Calculated properties

α-cristobalite SiO2(101) with 4.9 single silanols per nm², band of the O-H stretch of OH bonded to Hf (one mode per cell) at the reacting site after the step Hf-O-H* + ZnEt2 → Hf-O-ZnEt* + C2H6 (earlier: HfCl4 binds at O-H and loses Cl as HCl, then H2O replaces the grafted group's Cl with OH, releasing HCl (three times)), 1.6 nm² cell by DFT-PBEsol (remark: such values missed their lab check in r2SCAN+rVV10; another conformer than in r2SCAN+rVV10; the product may have lower forms) → harmonic normal-mode frequency 3750 cm^-1
amorphous HfO2 with 6.7 OH/nm², band of the bend of OH bonded to Hf (mixed with the bend of OH bonded to two Hf; Hf-O stretch of OH bonded to two Hf; the lower in wavenumber of 2 such; one mode per cell), 1.2 nm² supercell by r2SCAN+rVV10 (remark: such values missed their lab check in r2SCAN+rVV10; one small patch, and a learned potential made the glass) → harmonic normal-mode frequency 538 cm^-1